DFT results

Q: What does hybrid DFT (HSE06) give for RbAgI₂ (P3̄m1, #164)?
A: The calculated direct gap Eg,dir is 3.499 eV.

Task: estimate the DFT (r2SCAN) result for tetragonal BaC₂ (I4/mmm, #139).
Answer: atomic volume 23.4 Å^3/atom

Q: What does GFN1-xTB (tight binding) give for WMo₂S₄Se₂ (P3m1, #156) (+2.25% uniaxial strain along [1-100]) (remark: doubtful: it relaxed to a cell whose proportions differ from the given one's by over 8%)?
A: The atomic volume is 18.2 Å^3/atom.

Q: What does DFT-LDA give for ordered W₀.₅Mo₀.₅N (P6₃/mmc, #194) (+1% uniaxial strain along [1-100])?
A: The calculated band-gap energy is 0.00 eV.